Calculations on KTlSn2Br6 [R3, No. 146] with DD-r²SCANH yield a theoretical minimum vertical band gap of 4.067 eV.

Calculations on Mg4Sc4ZnAg [Cmmm, No. 65] with DFT-PBEsol (remark: doubtful: it relaxed to a cell whose proportions differ from the given one's by over 8%) yield an elastic-constant Debye temperature T_D of 299.0 K.